Computed values

PBEsol ΔSCF on r2SCAN+rVV10 geometries predicts that an O atom (in C2H4O; bonded to C, and to Si of the surface) of reacted MeCHO (turned into C3H7O (with CH3 from the slab, on Si)) on am-SiO$_2$ with a surface concentration of 4.1 Si-CH$_3$ moieties per nm² (areal coverage of 0.69 per square nanometer) (remark: its lab check passed, but had no case like this; one small patch, and a learned potential made the glass; other products may be lower) has an O 1s core ionization energy (relative to the vacuum level of the surface with no adsorbate, calibrated using one experimental peak) of 536.87 eV and an O 1s chemical shift referenced to the substrate's own O 1s line of -0.43 eV.